DFT results

When a (010) slab of Al5NAs4 (space group Cm) (7.7 Å thick) is calculated with r²SCAN, the computed bandgap is 1.6 eV.
When a (110) slab of Ir3Se2Te4 (space group C2/m) (15.4 Å thick) is calculated with GGA-PBEsol, the computed bandgap is 0.0 eV.
When a (010) slab of NbZrSi (space group Pnma) (5.4 Å thick) is calculated with MS-PBEl, the computed bandgap is 0.0 eV.
When a (11-20) slab of Zr4AsN2S (space group P-6m2) (8.4 Å thick) is calculated with HSE, the computed bandgap is 0.0 eV.
We ran r²SCAN on TaRhNiCu (space group I-4m2) and found that its computed bandgap is 0.0 eV.
We ran GGA-PBEsol on a (110) slab of V5Ti (space group C2/m) (3.6 Å thick) and found that its computed bandgap is 0.0 eV.
When SnMnSr3O7 (space group I4mm) is calculated with HSE (remark: not the ground state; doubtful), the computed bandgap is 0.4 eV.
When the (100) surface of CoNbGe2 (space group P4/nmm) (12.9 Å film) is calculated with HSE03, the computed bandgap is 0.0 eV.
When WC-type VC is calculated with HSE, the computed bandgap is 0.0 eV. Experimentally, VC (NaCl type, Fm-3m) has a band gap of 0 eV (a metal, no gap).
When Bi2ZnBa2 (space group Ibam) is calculated with HISS, the computed bandgap is 0.7 eV.
When a (110) slab of PtMgLiSb (space group F-43m) (4.6 Å thick) is calculated with rMS-RPBEl, the computed bandgap is 0.0 eV.
When a (11-20) slab of ordered Mg0.5Hg0.25Zn0.25S (space group P3m1) (8.0 Å thick) is calculated with HSE, the computed bandgap is 3.1 eV.
When a film, in (110) orientation, of NiRh5 (slab thickness ca. 8 Å, Miller indices {100} in the underlying cubic lattice, Co substitution at the outermost Ni positions) is calculated with HSE, the computed bandgap is 0.0 eV.
We ran r²SCAN on zhangpeishanite (BaFCl) and found that its computed bandgap is 6.0 eV.
When a (010) slab of Bi3SbTe6 (space group P21/m) (6.5 Å thick) is calculated with LDA, the computed bandgap is 0.0 eV.
We ran r²SCAN on Pd6Ge2S (space group P-62m) and found that its computed bandgap is 0.0 eV.